{"formula": "SrMgZn2Si2", "sg": "P-3m1", "xc": "BEEF-vdW", "energy of formation [eV/atom]": -0.23}
{"formula": "Al6BP7", "sg": "R3m", "xc": "PBEsol", "energy of formation [eV/atom]": -0.43}